Simulation summary

elementary step Si2H6_ad → 2 SiH3_ad on Ru(0001) with a Si precoverage of 11.8 × 10¹⁴ atoms/cm², 1.02 nm² cell by optB88-vdW//rev-vdW-DF2 (remark: the same calculation in rev-vdW-DF2 missed its lab check on clean surfaces' barriers; the layer has a lower arrangement that the search missed; a lower path, on which other bonds change too, may exist) => reaction barrier measured from the adsorbed reactant 0.82 eV, apparent activation energy relative to the gas-phase reactant 0.37 eV
the reaction CH3NCH* → CH3NC* + H* on Mo(321) by optB88-vdW//rev-vdW-DF2 (remark: the same calculation in rev-vdW-DF2 missed its lab check) => reaction barrier measured from the adsorbed reactant 0.56 eV